DFT results

Crystal	Space group	System	Functional	Remark	Result
InGaZnO4 in the amorphous state	-	In atom (neighbours O at 2.08, 2.28, 2.31, 2.38 and 2.47 Å; nearest metal Zn at 2.92 Å; 2.24 Å from the defect) with the most spin in its sphere at an O vacancy holding two H (charge +1; as one H on metal and a hydroxyl; the missing O was bonded to 1 In and 2 Ga; nearest metals Ga at 2.0 Å, Ga at 2.2 Å, In at 2.3 Å, Zn at 2.9 Å and Zn at 3.0 Å)	LAK on r2SCAN geometries	not checked against measurements; a learned potential made the glass; it may ionize in a larger cell; the isotropic part lacks core polarization; this form is never the stable one in HSE06	¹¹⁵In Fermi contact hyperfine coupling 6298 MHz; ¹¹⁵In hyperfine coupling tensor principal component (smallest in magnitude) 6228 MHz; ¹¹⁵In A-tensor principal value (middle by absolute value) 6230 MHz; ¹¹⁵In hyperfine coupling tensor principal component (largest in magnitude) 6435 MHz
bare Rh(111)	-	C atom (bonded to 3 H and N; one of 9 alike) of intact adsorbed Ta(NMe2)5, coverage 1.01 per nm²	PBEsol ΔSCF on r2SCAN+rVV10 geometries	its lab check passed, but had no case like this; at best metastable, as a reacted form is lower; the hole is probably overscreened in this small cell; a charge-transfer final state, so the main line may lie higher	Fermi-referenced C 1s XPS binding energy calibrated to a single measured peak 285.63 eV
cubic W3Ni2N	P4132, no. 213	cell and coordinates from the r²SCAN meta-GGA	r2SCAN with spin–orbit coupling	-	ρλ at constant λ 43.0 ×10⁻¹⁶ Ω m²
atomic H adsorbed on α-cristobalite SiO2(101) with 4.9 OCH3 per nm²	-	coverage of 0.61 nm⁻²	rev-vdW-DF2//r2SCAN+rVV10	not checked against measurements; at best metastable, as a reacted form is lower in r2SCAN+rVV10	adsorption energy, defined as E(adsorbate/surface) − E(surface) − E(free adsorbate) -0.08 eV; adsorption energy with respect to 1/2 H2(g) 2.35 eV
bcc V	-	-	r2SCAN + Boltzmann transport with electron-phonon scattering	this method missed its lab check on Hall coefficients for a constant mean free path; the mean free path is too short for Boltzmann transport to be reliable	ordinary RH (295 K, B → 0) 0.666 ×10⁻¹⁰ m³/C; phonon-limited μH(295 K) 2.3 cm2/V·s
amorphous In-Ga-Zn oxide (In:Ga:Zn = 3:1:1)	-	O atom (bonded to 1 In, 1 Ga and 2 Zn; 2.65 Å from the defect) at interstitial H (charge -1; as a hydroxyl; nearest metals Ga at 2.4 Å, Zn at 2.7 Å, Ga at 2.8 Å, Zn at 2.8 Å and Zn at 3.0 Å)	HSE06 on r2SCAN geometries	such values missed their lab check; a learned potential made the glass; it may ionize in a larger cell; metals trap two of the electrons, and in HSE06 such forms are almost never as stable as charge +1; includes a lasting rearrangement of the glass	¹⁷O quadrupole coupling C_Q (eQV_zz/h) 3.17 MHz
NbI5 + SiCl3 → NbI4 + SiCl3I reaction with all species adsorbed on Si-terminated NbSi2(10-12)	-	-	harmonic transition-state theory on r2SCAN+rVV10//rev-vdW-DF2	the same calculation in rev-vdW-DF2 missed its lab check on barriers; further bonds break past the saddle	log10 of the forward reaction rate per site in s⁻¹ at unit coverages and 200 °C 8.0; log10 of the forward reaction rate per site in s⁻¹ at unit coverages and 300 °C 8.7; log10 of the forward reaction rate per site in s⁻¹ at unit coverages and 400 °C 9.3
slab model of the orthorhombic Pca21 HfO2 (111) surface (free-standing, 6 cation layers)	-	bulk P ∥ c, clean slab	PBEsol on r2SCAN+rVV10 geometries	not checked against measurements	energy of the uncleaved crystal above the bulk monoclinic phase (space group P21/c) 60.0 meV per cation; vacuum level difference between the polar faces (positive minus negative) -2.47 eV
V_O defect in the interface region of a-HfO2 on a-InGa3Zn2O8	-	0.7 Å into the amorphous InGa3Zn2O8 from interface 2, total charge +2, reaction: H in the O vacancy + H on a nearby anion → the vacancy + H2	r2SCAN	one path at one site in one model; not checked against measurements	reverse reaction barrier 0.19 eV
amorphous MoO3 with 4.1 OH per nm² (a model of molybdenum's native oxide)	-	reaction [C6H6N]* + Hf(NMe2)4 → NMe2* + [C6H6N]Hf(NMe2)3 (Hf(NMe2)4 = tetrakis(dimethylamido)hafnium) at a full inhibitor layer of aniline (bound by aniline + OH* → C6H6N* + H2O; 2.7 per nm²), 1.46 nm² cell, gas at 10 Pa	transition-state theory on rev-vdW-DF2//r2SCAN+rVV10	not checked against measurements; a structure isn't fully relaxed; an inhibitor lifts off the surface, over an unknown barrier; from a constrained structure, not a true saddle; its electronic state is in doubt; one patch of a glass that a learned potential made; with estimated vibrations	log10 of the net rate per site in s⁻¹ at 150 °C, ignoring competing reactions -0.9; log10 of the net rate per site in s⁻¹ at 250 °C, ignoring competing reactions 0.1; log10 of the net rate per site in s⁻¹ at 350 °C, ignoring competing reactions 0.4
protolytic equilibrium [SnCl(OH)3(H2O)2] ⇌ [SnCl(OH)4(H2O)]⁻ + H⁺ in aqueous medium	-	-	LC-ωPBE-D3(BJ)/SMD//B3LYP-D4 with no outer waters and a literature proton hydration energy	the same calculation in ωB97M-V/SMD missed its lab check; the method's mean absolute error on like measurements is 4.1 log units	ionisation constant pKa at 25 °C 6.1
isolated slab with 6 metal-atom layers built from bulk P42/nmc Hf0.5Zr0.5O2 in the (001) orientation	-	hkl for a 3.6 × 3.6 × 5.2 Å cell, Hf/Zr planes alternating, 1 × (O → 2 F) per face per 26 Å²	one-shot HSE06 on r2SCAN+rVV10 orbitals and geometries	not checked against measurements; the film left that phase as it relaxed, and what it became depends on the search; the k-mesh can miss a band edge	ionisation energy (mean of both faces) 8.94 eV; EA (average of both surfaces) 3.12 eV; calculated electronic band gap (counting any surface states) 5.8 eV
a-Si3N4 with 4.3 NH2/nm² and 4.3 NH/nm²	-	reaction Mo(CO)6 → Mo(CO)5* + CO at a full inhibitor layer of acetylacetone (enol) (bound by Hacac + NH2* → C5H7O2* + NH3; 3.4 per nm²), 1.16 nm² supercell	HSE06-D3(BJ)//r2SCAN+rVV10	not checked against measurements; from a constrained structure, not a true saddle; its edge-sharing tetrahedra may be unusually reactive; one patch of a glass that a learned potential made; the slab has a lower form	apparent barrier (transition state vs. separated reactants) 5.82 eV; activation energy from the adsorbed state 6.33 eV; transition-state destabilization by the inhibitor (positive if raised), inhibited minus uninhibited surface at their respective best sites 5.34 eV
reactant complex (RC) of the protolysis MoO2Cl2(g) + CH3OH(g) → MoO2(CH3O)Cl(g) + HCl(g)	-	S = 0	ωB97X-D3(BJ)	-	S − ΣS(free reactants) at 298 K, 1 bar -151.2 J/(mol K); sum of Hirshfeld charges on the atoms of the first reactant -0.15 e
Pt(111) without adsorbates	-	one impact of a neutral 6.8 eV Xe atom, θi = 45° from the normal, impact parameters b1 = 0.94 Å and b2 = 1.90 Å (both top-layer Pt), Ts = 0 K, depth = 0 at the topmost host atom, negative above	r2SCAN molecular dynamics	one trajectory, not a mean	slab KE at t = 1.3 fs 0.00 eV; slab KE at t = 24 fs 0.00 eV; slab KE at t = 44.4 fs 0.00 eV; slab KE at t = 64.8 fs 0.00 eV; slab KE at t = 85.7 fs 0.02 eV; slab KE at t = 103.9 fs 0.26 eV
O + Cu system (two neutral atoms in free space)	-	lowest electronic state found, relative to the separated-atom limit	scalar-relativistic LDA	not checked against measurements	pair potential V(r) at r = 0.4 Å 897.8 eV; pair potential V(r) at r = 0.45 Å 622.0 eV; pair potential V(r) at r = 0.5 Å 438.6 eV; pair potential V(r) at r = 0.6 Å 230.8 eV; pair potential V(r) at r = 0.7 Å 129.0 eV; pair potential V(r) at r = 0.8 Å 74.49 eV
alpha-Al2O3	-	Cl-H pair (Cl_O–H_i), charge +1, spin 1/2, about C1 symmetry, nucleus: O with 4 Al at 1.86 to 2.00 Å and 1 H at 2.04 Å, 2.04 Å from the atom with the most spin, mean of 2 alike	HSE06	this charge is never the stable one	¹⁷O hyperfine coupling (Axx + Ayy + Azz)/3 -41.3 MHz; anisotropic part b of the ¹⁷O hyperfine interaction (A∥ = a_iso + 2b) -10.2 MHz; ¹⁷O CQ 2.19 MHz; ηQ 0.52; Voronoi spin population of the atom 0.056 electrons; Ns↑ − Ns↓ in the atom's PAW sphere 0.005 electrons
bilayer heterostructure of H-WSTe atop WSe2 (stacking sequence AbA CaC, S-W-Te with S at the interface)	-	site order bottom to top, uppercase = anion, coherently strained layers	LDA	not checked against measurements	calculated electronic band gap 0.5 eV
Au	Fm-3m	in shear on (111) along [-1-12], other stresses relaxed	r2SCAN	past the first instability in r2SCAN	shortest Au–Au bond length at peak stress among bonds present in the unstrained crystal 2.81 angstrom; largest separation of initially neighboring gold atoms at the highest stress reached 3.12 angstrom
amorphous In-Ga-Zn oxide (In:Ga:Zn = 1:1:2)	-	O atom (bonded to 1 Ga and 2 Zn; 3.18 Å from the defect) at interstitial H (charge -1; as a hydroxyl; nearest metals Zn at 2.3 Å, Zn at 2.4 Å, In at 2.5 Å, Ga at 2.6 Å and Ga at 2.8 Å)	LAK on r2SCAN geometries	such values missed their lab check; a learned potential made the glass; it may ionize in a larger cell; metals trap two of the electrons, and in HSE06 such forms are almost never as stable as charge +1; the sign means little, as η is near 1	¹⁷O quadrupole coupling C_Q (eQV_zz/h) 3.72 MHz
Cs + Hg system (two neutral atoms in free space)	-	lowest electronic state found, relative to the separated-atom limit	scalar-relativistic PBE0	not checked against measurements	pair potential V(r) at r = 0.4 Å 9215.2 eV; pair potential V(r) at r = 0.45 Å 6465.2 eV; pair potential V(r) at r = 0.5 Å 4694.0 eV; pair potential V(r) at r = 0.6 Å 2629.3 eV; pair potential V(r) at r = 0.7 Å 1527.9 eV; pair potential V(r) at r = 0.8 Å 932.8 eV
La-doped wurtzite AlN (16.7% of cations replaced), dopants in full columns along [0001]	-	no applied stress, Al40La8N48 supercell, polarity inversion in 48 f.u. via the lowest-energy unconstrained route found	r2SCAN+rVV10	-	VTS per cation 24.11 Å^3; c/a (TS) 1.618; calculated electronic band gap (at the transition state) 2.7 eV
P42/nmc tetragonal ZrO2:(La,F), La on 3.12% of cation sites, F on 1.56% of anion sites	-	stress-free, Zr31LaO63F SQS supercell, one configuration	HSE06 on r2SCAN+rVV10 geometries	the same calculation in r2SCAN+rVV10 missed its lab check	total energy difference with respect to the polar Pca2_1 polymorph 31.6 meV per formula unit
gaseous CuCl(thf)	-	name: chloro(tetrahydrofuran)copper	ωB97M-V without VV10//ωB97X-D3(BJ)	-	dipole moment 9.67 D
TiN(111), with a full layer of O in the places of the next N, and H on one O in three	-	reaction O-H* + HfCl4 → O-HfCl3* + HCl, 0.93 nm² cell	RPBE//r2SCAN+rVV10	r2SCAN+rVV10 missed its lab check on barriers; a higher saddle may lie on the way; includes a surface proton's move; other bonds change too	activation energy from the adsorbed state 0.56 eV
gaseous SiF4(OMe2)	-	-	PBE0-D3(BJ)	-	dipole moment 2.59 D; energy of the highest occupied molecular orbital -8.05 eV; calculated HOMO–LUMO gap 7.74 eV; ZPVE 246.8 kJ/mol; S° at T = 298 K 423 J/(mol K); wavenumber of the strongest IR-active mode in the harmonic approximation 956 cm^-1
bare GaN (10-10) substrate	-	surface Ga atom (bonded to 3 N, and to O of the adsorbate; level with the adsorbate-free surface's top heavy atom) beside intact adsorbed acetic acid, surface coverage 1.01 nm⁻²	PBEsol ΔSCF on r2SCAN+rVV10 geometries	its lab check passed, but had no case like this; its calibration, in a metal, may not carry over; at best metastable, as a reacted form is lower	Ga 2p3/2 BE (vs. E_vac of the adsorbate-free surface, one-point calibration to experiment) 1121.79 eV
diamond cubic Si	Fd-3m, no. 227	Ni at an interstitial site, neutral charge state	PBEsol (partly with r2SCAN force constants) + T-matrix and Boltzmann transport	the same calculation in r2SCAN missed its lab check; rough, as an atom is too loosely held to be harmonic	kL (300 K, defect conc. 1e17 cm⁻³) 131 W m⁻¹ K⁻¹; κph (T = 300 K, n_def = 1 × 10¹⁸ cm⁻³) 127 W m⁻¹ K⁻¹; κph (T = 300 K, n_def = 1 × 10¹⁹ cm⁻³) 108 W m⁻¹ K⁻¹; κph (T = 300 K, N_def = 1 × 10²⁰ cm⁻³) 63.1 W m⁻¹ K⁻¹; lattice part of the thermal conductivity at room temperature with 1 × 10²¹ defects per cm³ 25.7 W m⁻¹ K⁻¹
pristine (010) facet of Pnma NiSi (smallest lattice constant b)	-	surface Ni atom (bonded to 4 Si, and to C of the adsorbate; 0.3 Å above the adsorbate-free surface's top heavy atom; one of 2 alike) beside intact adsorbed W(CO)6, surface coverage 0.89 nm⁻²	PBEsol ΔSCF on r2SCAN+rVV10 geometries	its lab check passed, but had no case like this; the thin slab distorts; the surface is metastable, as it has a lower form; a bond of the surface opens	XPS chemical shift of Ni 2p3/2 from the substrate component -0.33 eV
a stack of HfO2 on GaN(0001)	-	interface 2, the N face, (000-1), of GaN against HfO2	HISS	one small model of the interface; the same calculation in HSE06 missed its lab check	energy by which the VBM of amorphous HfO2 lies below the VBM of GaN 0.84 eV; E_CBM(a-HfO2) − E_CBM(GaN) 1.46 eV
zinc-blende GaAs	F-43m, no. 216	Sn replacing As, charge state -1, free-carrier scattering neglected, defect concentration 1 × 10²⁰ cm⁻³	r2SCAN + T-matrix and Boltzmann transport	this method missed its lab check on dopants that give free carriers; the defect's scattering is probably a little low	average phonon-defect scattering rate at 0.5 THz due to force-constant changes only 0.0072 ns⁻¹; average phonon-defect scattering rate at 1 THz due to force-constant changes only 0.15 ns⁻¹; average phonon-defect scattering rate at 1.5 THz due to force-constant changes only 1.4 ns⁻¹; average phonon-defect scattering rate at 2 THz due to force-constant changes only 27 ns⁻¹; average phonon-defect scattering rate at 3 THz due to force-constant changes only 25 ns⁻¹; average phonon-defect scattering rate at 4 THz due to force-constant changes only 0.87 ns⁻¹
ScF2(H2O)-OSc(OH)2(H2O)(aq)	-	before any attack on the bond shown by the dash, its lowest tautomer has a proton moved	ωB97M-V/SMD//B3LYP-D4	-	Sc(central)–O(leaving) Wiberg index 0.50; IAO charge on the central Sc atom 1.57 e; leaving-oxygen IAO charge -0.85 e; energy of the highest occupied molecular orbital -11.010 eV; energy of the lowest unoccupied molecular orbital (which may be diffuse) 0.459 eV